DFT results

RPBE ΔSCF on r2SCAN+rVV10 geometries predicts that a surface Ru atom (bonded to 9 Ru, and to C of the adsorbate; 1.1 Å below the adsorbate-free surface's top heavy atom) beside intact adsorbed CO on Ru(0001), with a quarter layer of O in hcp hollows (2×2) (coverage 0.99 per nm²) has a Ru 3d5/2 binding energy (referenced to the Fermi level, calibrated to one measured line) of 279.80 eV and a ΔBE(Ru 3d5/2) vs. the substrate peak of -0.20 eV.
transition-state theory on HSE06-D3(BJ)//r2SCAN+rVV10 predicts that (ethylcyclopentadienyl)(pyrrolyl)ruthenium adsorbed on a full inhibitor layer of (dimethylamino)trimethylsilane (bound by SiMe3(NMe2) + H* → SiC3H9* + C2H7N; 0.7 per nm²) on model SiOCH: methylated a-SiO₂, 2.8 Si-CH₃ nm⁻², 1.4 OH nm⁻² (in-plane cell area 1.45 nm², pressure of the gas 10 Pa) (remark: not checked against measurements; one patch of a glass that a learned potential made; the slab may have a lower form; with estimated vibrations) has a log10 θeq of the intact molecule at 250 °C, neglecting reactions of -7.7.
r2SCAN predicts that a symmetric Σ5 [001] tilt grain boundary on the (310) plane of CsCl-type RuAl containing Sn in place of Al (solute coverage 1.18 atoms/nm²) (remark: not checked against measurements) has a ΔE_seg, most stable site, referenced to the like site in bulk RuAl (negative for binding) of -0.05 eV.
r2SCAN+rVV10 predicts that SiHCl₃ on the bare cobalt (0001) surface (molecular adsorption, coverage 1.19 nm⁻²) (remark: at best metastable, as a reacted form is lower in r2SCAN+rVV10) has a net Bader charge of the adsorbate of -0.04 e, a work function shift upon adsorption of -0.88 eV and a magnitude of the net Hirshfeld spin moment on the adsorbate of 0.04 Bohr magnetons.
PBEsol predicts that Mg-substituted polar orthorhombic HfO₂ with Mg on 3.12% of cation sites and 1.56% of the O sites vacant to compensate it (film orientation (001), biaxial strain +1%, one Hf₃₁MgO₆₃ SQS, switching path: uniform, via Pbcm, oxygen through the cation planes) (remark: not checked against measurements) has a ferroelectric switching barrier of 163.7 meV per formula unit, an E_reversed − E_initial (dopants fixed in place) of 0.0 meV per formula unit and a ferroelectric polarization Ps along c, half of the total reversal 2P_s of 67.4 μC cm⁻².
rev-vdW-DF2 gives MoBr adsorbed on B-precovered Mo(110) with 23.2 B atoms per nm² (lateral cell area: 1.12 nm²) (remark: this method missed its lab check on clean surfaces) a formation energy relative to Mo(s), HBr(g) and H₂(g) of -3.07 eV.
LAK on r2SCAN geometries predicts that cubic In₂O₃ (Ia-3) doped with 1.9×10²¹ cm⁻³ Si (6.25% of the In sites) (neutral dopants periodically arranged on sites of symmetry -3 with 6-fold oxygen coordination, undoped lattice constants from r2SCAN, SOC omitted) (remark: not checked against measurements; another form is close in energy, and other methods may prefer it) has a Fermi energy referenced to the CBM (RBA, dopant-free host, same electron density) of 1.654 eV and a rigid-band density of states at the Fermi level of the undoped host at the same electron concentration of 2.4e+21 per eV per cm³.
r2SCAN gives a substitutional Rh impurity at the Si site (Rh_Si) in 3C-silicon carbide [F4̄3m] (global-minimum configuration found for each charge state) (remark: not checked against measurements) a defect relaxation volume for q = 0 of 5.1 Å3, a minimum dE_f/dε over defect orientations for biaxial tensile strain in the (001) plane, charge state 0 of -127 meV/%, a maximum dE_f/dε over defect orientations for biaxial tensile strain in the (001) plane, charge state 0 of -41 meV/%, a lowest slope of formation energy vs. tensile strain among defect orientations, uniaxial stress along [110], charge 0 of -68 meV/% and a highest slope of formation energy vs. tensile strain among defect orientations, uniaxial stress along [110], charge 0 of -22 meV/%.
r2SCAN predicts that a Zn atom (bonded to 4 O; 2.60 Å from the defect) at interstitial H (charge +1; as a hydroxyl; nearest metals Ga at 2.5 Å, Zn at 2.6 Å, In at 2.8 Å, In at 2.8 Å and In at 3.0 Å) in amorphous indium gallium zinc oxide with an atomic ratio of In:Ga:Zn = 2:2:1 (remark: such values missed their lab check; a learned potential made the glass) has a ⁶⁷Zn quadrupolar coupling constant C_Q of -19.2 MHz and an electric field gradient asymmetry parameter of 0.38.
r2SCAN gives Co_Sc at the Σ5 (210)[001] STGB in L1₂ Al₃Sc (solute at the Sc site with the most free volume, 1 atom per 1.12 nm²) (remark: not checked against measurements; the solute relaxes over 1 Å off that site) an E_seg relative to a substitutional site in bulk Al₃Sc (negative if bound) of -0.56 eV.
ωB97X-D3(BJ) predicts that gaseous ZrCl3(OtBu) (name: (tert-butoxo)trichlorozirconium) has a ZPVE of 3.543 eV.
scalar-relativistic CCSD(T) predicts that an isolated system of one neutral barium atom and one neutral tantalum atom (lowest-lying state found, measured from the free-atom dissociation limit) (remark: not checked against measurements) has an interaction energy at a separation of 0.4 Å of 8609.3 eV, an interaction energy at a separation of 0.7 Å of 1343.0 eV, an interaction energy at a separation of 0.8 Å of 798.8 eV, an interaction energy at a separation of 0.9 Å of 496.6 eV, an interaction energy at a separation of 1 Å of 318.0 eV and an interaction energy at a separation of 1.1 Å of 206.8 eV.